At the DFT (r2SCAN) level, RbAgHfF6 (P-31c) shows a me* in the ab plane of 0.66 m_e and an electron effective mass me* along the c direction of 0.81 m_e.

At the DFT (r2SCAN) level, monoclinic Al3Pt2Y2 (C2/m, No. 12) shows a net spin moment of 0.07 Bohr magnetons per atom.

According to DFT (r2SCAN), YCu2Al2 (I4/mmm) has a stiffness coefficient c11 of 164 GPa, a stiffness coefficient c12 of 58.3 GPa, a stiffness coefficient c13 of 84.2 GPa, a stiffness coefficient c33 of 145 GPa, a stiffness coefficient c44 of 62.2 GPa and a stiffness coefficient c66 of 51.9 GPa.

At the r2SCAN+rVV10 level, rhombohedral CCsEr6I12 (R-3, No. 148) shows a me* in the ab plane of 3.5 m_e and an electron effective mass me* along the c direction of 1.8 m_e.

According to DFT (r2SCAN), tetragonal AuCo2CuPt4 (P4mm, No. 99) has a magnetic moment on the copper atom of 0.03 Bohr magnetons.

At the DFT (r2SCAN) level, SrPdPtSn2 (I-4m2) shows an absorption cross section per unit volume of a small sphere in water from 400 to 700 nm of 28 μm²/μm³ and an absorption cross section per unit volume of a small sphere in water from 700 to 1350 nm of 7.6 μm²/μm³.

At the DFT (r2SCAN) level, monoclinic CuIrZn (C2/m, No. 12) shows a real part of the dielectric function at 633 nm of 0.29 and an imaginary part of the dielectric function at 633 nm of 21.

According to DFT (r2SCAN), tetragonal As4IrLa2Ni3 (P-4m2, No. 115) has an average La Bader charge of 1.57 e, an average Ni Bader charge of -0.08 e, an average Ir Bader charge of -0.79 e and an average As Bader charge of -0.53 e.

At the r2SCAN+rVV10 level, (NH4)2Mg3(HPO4)4·8H2O (P-1) shows a stiffness coefficient c11 of 100 GPa, a stiffness coefficient c12 of 30.5 GPa, a stiffness coefficient c13 of 33.0 GPa, a stiffness coefficient c22 of 82.9 GPa, a stiffness coefficient c23 of 34.7 GPa and a stiffness coefficient c33 of 91.5 GPa.

According to DFT (r2SCAN), orthorhombic ClDyO3Se (Pnma, No. 62) has a bulk modulus B0 of 44 GPa.

At the DFT (r2SCAN) level, hexagonal B6C3Pa2Sc (P6/mmm, No. 191) shows an electric field gradient (EFG) Vzz at scandium nuclei of 0.62 ×10²¹ V/m², a quadrupole asymmetry parameter for scandium of 0.00, a Sc quadrupolar coupling magnitude of 3.28 MHz, a maximum scandium nuclear quadrupole resonance (NQR) frequency of 0.704 MHz, an electric field gradient (EFG) Vzz at boron nuclei of 1.01 ×10²¹ V/m² and a quadrupole asymmetry parameter for boron of 0.52.

At the DFT (r2SCAN) level, monoclinic Ir3S2Te4 (C2/m, No. 12) shows an average Ir Bader charge of -0.08 e, an average Te Bader charge of 0.33 e and an average S Bader charge of -0.53 e.